Computed values

MgZn4O5 (I-4) was studied in PBEsol (remark: without LO-TO splitting), where its highest zone-center phonon equals 539 cm-1.

WIrO4 (Cmmm, #65) was studied in PET-MAD-S 1.6 (machine-learned potential) (remark: without LO-TO splitting), where its highest zone-center phonon equals 730 cm-1.

Within PBE, RbLaCl4 (R-3m, #166) (remark: without LO-TO splitting) is found to have a highest zone-center phonon of 232 cm-1.

W2MoS3Se3 (Cm, #8) was studied in PET-OMat-S+D3(BJ) (machine-learned potential) (remark: without LO-TO splitting), where its highest zone-center phonon equals 427 cm-1.

Ru5Ni (Pmn21, #31) was studied in PBE (remark: without LO-TO splitting), where its highest zone-center phonon equals 264 cm-1.

GdInN2 (R-3m, #166) was studied in PET-OMat-S (machine-learned potential) (remark: without LO-TO splitting), where its highest zone-center phonon equals 501 cm-1.

Within r2SCAN, In2CS (R3m, #160) (remark: without LO-TO splitting) is found to have a highest zone-center phonon of 539 cm-1.

SnSi2CGe2 (Imm2, #44) was studied in PET-MAD-S 1.6 (machine-learned potential) (remark: without LO-TO splitting), where its highest zone-center phonon equals 764 cm-1.

Within PBEsol, Rb2CaHfSe4 (C2/m, #12) (remark: without LO-TO splitting) is found to have a highest zone-center phonon of 220 cm-1.

Within SevenNet-0+D3(BJ) (machine-learned potential), CaH4CdO4 (P2/m, #10) (remark: without LO-TO splitting) is found to have a highest zone-center phonon of 3732 cm-1.

Within PET-OMat-S (machine-learned potential), NiCuAl (Imm2) (remark: without LO-TO splitting) is found to have a highest zone-center phonon of 302 cm-1.

ordered Ta0.5Nb0.5P (Imm2, #44) was studied in PET-MAD-S 1.6 (machine-learned potential) (remark: without LO-TO splitting), where its highest zone-center phonon equals 368 cm-1.

Within PBE+D3(BJ), PbCdI4 (P2/m, #10) (remark: without LO-TO splitting) is found to have a highest zone-center phonon of 124 cm-1.

FePtNi (P3m1, #156) was studied in SevenNet-0 (machine-learned potential) (remark: without LO-TO splitting), where its highest zone-center phonon equals 301 cm-1.

Within PBEsol, ordered In0.8Al0.2Sb (R3m, #160) (remark: without LO-TO splitting) is found to have a highest zone-center phonon of 306 cm-1.

Within PET-OMat-S (machine-learned potential), RhCo (P-6m2, #187) (remark: without LO-TO splitting) is found to have a highest zone-center phonon of 256 cm-1.

Bi4S3Te3 (Cm) was studied in PET-MAD-S 1.6+D3(BJ) (machine-learned potential) (remark: without LO-TO splitting), where its highest zone-center phonon equals 229 cm-1.

InBNP (R3m, #160) was studied in PBE (remark: without LO-TO splitting), where its highest zone-center phonon equals 931 cm-1.

Within PBE, CoAl2 (I4/mmm, #139) (remark: without LO-TO splitting) is found to have a highest zone-center phonon of 453 cm-1.

Within PET-MAD-S 1.6 (machine-learned potential), WMoC (P21/c, #14) (remark: without LO-TO splitting) is found to have a highest zone-center phonon of 687 cm-1.

Within PET-OMat-S (machine-learned potential), Bi3SbS2Te4 (Cm) (remark: doubtful: it relaxed to a cell whose proportions differ from the given one's by over 8%; without LO-TO splitting) is found to have a highest zone-center phonon of 241 cm-1.

BiSbSeTe2 (R3m, #160) was studied in PET-OMat-S+D3(BJ) (machine-learned potential) (remark: without LO-TO splitting), where its highest zone-center phonon equals 172 cm-1.

Within PET-OMat-S (machine-learned potential), WMoN2 (P3m1) (remark: without LO-TO splitting) is found to have a highest zone-center phonon of 671 cm-1.

ordered Zr0.5Ti0.5Si (P21/m, #11) was studied in MACE-MPA-0 (machine-learned potential) (remark: without LO-TO splitting), where its highest zone-center phonon equals 376 cm-1.